Relaxed structures from a DFT study of the gas-phase protolysis MoH2Cp2 + CH3CH(CH3)OH → MoH(CH3CH(CH3)O)Cp2 + H2

They can include metastable forms and fragments. Learned potentials proposed many of the starting structures.

A free molecule (13 C, 18 H, 1 Mo and 1 O atoms, singlet), relaxed in ωB97X-D3(BJ):
33
pbc="F F F"
Mo -0.756 0.071 -0.417
C 2.603 -1.284 1.898
H 3.203 -0.936 2.756
H 1.956 -2.109 2.237
H 3.286 -1.686 1.132
C 1.762 -0.152 1.303
H 1.092 0.23 2.105
C 2.651 1.01 0.856
H 2.04 1.83 0.448
H 3.242 1.41 1.696
H 3.352 0.672 0.074
O 1.009 -0.682 0.245
C 0.129 1.774 -1.721
H 0.612 2.657 -1.309
C 0.781 0.589 -2.133
H 1.836 0.372 -1.981
C -0.177 -0.335 -2.607
H 0.028 -1.328 -3.002
C -1.457 0.32 -2.524
H -2.396 -0.088 -2.89
C -1.275 1.622 -1.965
H -2.036 2.384 -1.816
C -1.808 -0.065 1.638
H -1.537 0.557 2.488
C -2.739 0.283 0.603
H -3.336 1.191 0.558
C -2.795 -0.83 -0.291
H -3.461 -0.923 -1.145
C -1.897 -1.853 0.182
H -1.717 -2.826 -0.268
C -1.328 -1.371 1.379
H -0.543 -1.87 1.943
H -0.323 1.364 0.528

The reactants' complex (13 C, 20 H, 1 Mo and 1 O atoms, singlet), relaxed in ωB97X-D3(BJ):
35
pbc="F F F"
Mo 0.681 -0.137 1.258
C -0.527 -2.056 0.792
H -1.507 -2.048 0.319
C -0.283 -2.025 2.191
H -1.045 -1.991 2.967
C 1.124 -2.039 2.405
H 1.624 -2.059 3.371
C 1.745 -2.088 1.112
H 2.815 -2.153 0.925
C 0.722 -2.09 0.107
H 0.857 -2.152 -0.971
C 2.211 1.254 2.179
H 2.664 1.094 3.156
C 1.062 2.051 1.91
H 0.46 2.572 2.652
C 0.828 2.047 0.509
H 0.017 2.563 -0.001
C 1.826 1.249 -0.122
H 1.928 1.086 -1.193
C 2.687 0.766 0.917
H 3.579 0.16 0.768
H -0.75 0.282 0.486
H -0.388 0.299 2.465
C -1.835 1.772 -2.402
H -2.786 2.108 -2.844
H -1.913 1.882 -1.307
H -1.03 2.431 -2.764
C -1.539 0.32 -2.769
H -1.494 0.234 -3.868
C -2.613 -0.632 -2.246
H -2.358 -1.673 -2.495
H -3.598 -0.399 -2.684
H -2.702 -0.543 -1.15
O -0.243 -0.072 -2.324
H -0.219 -0.015 -1.351
